Calculated properties

Si(100)-(2×1):H with H–Si–Si–H dimers, surface Si atom (bonded to 3 Si, and to Hf of the adsorbate; level with the adsorbate-free surface's top heavy atom) beside the adsorbed product of the step Si-H* + HfBr4 → Si-HfBr3* + HBr, surface coverage 0.85 nm⁻² / PBEsol ΔSCF on r2SCAN+rVV10 geometries (remark: its lab check passed, but had no case like this; the product may have lower forms) / Si 2p3/2 core-level binding energy (CLBE, from the surface's pre-adsorption vacuum level, aligned to one measured peak) 103.80 eV / binding energy offset of the silicon 2p3/2 photoemission peak from the substrate's own peak -0.19 eV
amorphous SiO$_{2}$ surface with F at an areal density of 4.1 atoms/nm², surface Si atom (bonded to 4 O; 2.1 Å below the surface's top heavy atom; one of 2 alike) / r2SCAN ΔSCF on r2SCAN+rVV10 geometries (remark: its lab check passed, but had no case like this; one small patch, and a learned potential made the glass; the surface is metastable, as it has a lower form) / silicon 2p3/2 ionisation energy referred to the vacuum level and calibrated against one measured line 109.64 eV / binding energy offset of the silicon 2p3/2 photoemission peak from the substrate's own peak 0.13 eV / Si 2p3/2 XPS shift due to initial-state effects, measured from the substrate's own peak 0.03 eV / screening component of the substrate-referenced silicon 2p3/2 binding-energy shift 0.10 eV